DFT results

At the r2SCAN level, an O atom (bonded to 1 In and 2 Zn; 3.14 Å from the defect) at interstitial H (charge +1; as a hydroxyl; nearest metals Ga at 2.5 Å, In at 2.7 Å, Zn at 2.7 Å, Zn at 2.7 Å and Zn at 2.9 Å) in amorphous In-Ga-Zn-O (In:Ga:Zn = 1:1:2) (remark: not checked against measurements; a learned potential made the glass; without the cell's charged background, about 0.2 eV higher per unit of positive charge; with the core hole its sign may differ) shows an initial-state ΔBE(O 1s) vs. the O mean in the defect-free film of -0.52 eV and a defect-induced initial-state shift in the O 1s binding energy of the same atom of 0.09 eV.